| compound | space group | functional | volume [Å^3/atom] |
|---|---|---|---|
| K2PdC2 | P-3m1 | DFT (PBEsol) | 23.5 |
| GaAl3Sb4 | I-42m | DFT (PBEsol) | 29.2 |